α-aluminum hydride by PBEsol (remark: doubtful: it includes the strain energy of another functional's geometry) => formation enthalpy -0.07 eV atom⁻¹; vs observed: formation enthalpy -11 kJ/mol (298 K, polymeric solid)
Cd8Co4C in Fd-3m, cubic by PBE => formation enthalpy 0.19 eV atom⁻¹
Sn8AuCo in C222, orthorhombic by PBEsol (remark: doubtful: it includes the strain energy of another functional's geometry) => formation enthalpy -0.13 eV atom⁻¹
NbTiCa2O6 in P4/mmm, tetragonal by LDA (remark: doubtful: it includes the strain energy of another functional's geometry) => formation enthalpy -3.32 eV atom⁻¹
tungsten diphosphide (WP2) in Cmc21, orthorhombic by r2SCAN => formation enthalpy -0.41 eV atom⁻¹
CSi3O8 in P3 by SevenNet-l3i5 (machine-learned potential) => formation enthalpy -2.26 eV atom⁻¹
MgLi4GeO4 in C2/m, monoclinic by MACE-MPA-0 (machine-learned potential) => formation enthalpy -1.67 eV atom⁻¹
ordered HfGe0.75Sn0.25 in R3m, rhombohedral by PBE => formation enthalpy -0.41 eV atom⁻¹
cadmium indium selenide (CdIn2Se4) in Ama2, orthorhombic by PBE => formation enthalpy -0.56 eV atom⁻¹
scandium niobate (ScNbO4) in P-4m2, tetragonal by LDA => formation enthalpy -3.41 eV atom⁻¹
Ag2Sn in R-3m by PBEsol => formation enthalpy 0.05 eV atom⁻¹
Fe4STe3 in I4mm by PBE+D3(BJ) => formation enthalpy -0.15 eV atom⁻¹